Simulation summary

Q: What does r²SCAN give for RbKMg$_{6}$Cd$_{2}$P$_{6}$ (space group Fmm2)?
A: The volume per atom is 24.2 Å³ per atom.

Q: What does r²SCAN give for a Mg-on-In substitution (next to 1 As and 3 Sb) in In$_{3}$Ga$_{2}$AsSb$_{4}$ (space group P1) (1 out of 9)?
A: The cell length a is 4.407 angstrom, the length of lattice vector b is 6.331 angstrom, the lattice constant c is 11.74 angstrom, the ⟨d$_{NN}$⟩ (dopant site, 4-fold coordination) is 2.737 angstrom and the volume change per atom is -0.613 %.

Q: What does r²SCAN give for a (100)-oriented film of Zr$_{2}$Ni$_{2}$Sb (thickness t ≈ 10 Å (ordered-cell indices), Cu substitution at the outermost Ni sites)?
A: The electron work function is 3.79 eV.

Q: What does r²SCAN give for the (010) surface of Mg2Zn3S4Se (space group Cm) (7.8 Å film)?
A: The ionization energy is 6.39 eV.

Task: estimate the GGA-PBEsol result for Hg$_{3}$Mg$_{2}$S$_{4}$Se (space group Imm2).
Answer: formation energy per atom -0.57 eV/atom

Q: What does GGA-PBEsol give for a neutral vacancy on the Sb sublattice (next to 2 Fe and 8 Ti) in Ti$_{10}$FeSb$_{5}$ (space group C2) (supercell size: 32 atoms)?
A: The average DOS within approximately ±0.4 eV of the Fermi level is 1.051 states/eV per atom and the largest local magnetic moment (spin contribution) is 0.000 μ_B.

Task: estimate the r2SCAN+D3(BJ)-ATM result for WAs$_{2}$ (space group C2/m).
Answer: average DOS within approximately ±0.4 eV of the Fermi level 0.368 states/eV per atom

Q: What does r²SCAN give for Zr5NbC5 (space group C2/m)?
A: The cell length a is 10.41 angstrom, the length of lattice vector b is 4.662 angstrom and the lattice constant c is 6.609 angstrom.

Task: estimate the r²SCAN result for a Pb-on-Sn substitution in YRh$_{2}$Sn (space group P4/mmm) (1 out of 8).
Answer: substitutional energy 0.70 eV

Q: What does r²SCAN give for IrRhAl$_{2}$ (110) (space group Fm$\bar{3}$m) (d$_{slab}$ = 10.5 Å)?
A: The surface energy γ is 2.02 J/m^2.

Q: What does PBEsol+U give for Mg$_{6}$NiO$_{8}$ (space group Fm$\bar{3}$m)?
A: The aggregate compressional wave velocity V$_{P}$ is 8.821 km s⁻¹, the aggregate shear-wave velocity V$_{S}$ is 5.369 km s⁻¹ and the Debye temperature from elastic constants is 831.2 K.

Q: What does r²SCAN give for PtAl$_{3}$ (space group Pnma) (remark: doubtful)?
A: The average DOS within approximately ±0.4 eV of the Fermi level is 0.222 states/eV per atom.

Q: What does GGA-PBEsol give for a Si-on-As substitution (site 1 of 3) in Al$_{7}$P$_{4}$As$_{3}$ (space group Cm) (1 out of 6)?
A: The theoretical maximum gap around the Fermi energy is 0.806 eV and the theoretical ε(lowest unoccupied) − ε(highest occupied) is 0.000 eV.

Task: estimate the GGA-PBEsol result for Hf$_{4}$SbAs$_{2}$P (11$\bar{2}$0) (space group P$\bar{6}$m2) (d$_{slab}$ = 5.6 Å).
Answer: surface energy γ 1.65 J/m^2

Q: What does HSE give for a P-on-S substitution (2-fold site) in a sheet of Sn$_{2}$S$_{3}$ (1 out of 18) (remark: doubtful)?
A: The electron work function is 5.36 eV.

Task: estimate the r2SCAN+SOC result for a neutral vacancy on the N sublattice in Ta$_{5}$NbN$_{3}$ (space group R3) (supercell size: 36 atoms).
Answer: average DOS within approximately ±0.4 eV of the Fermi level 0.434 states/eV per atom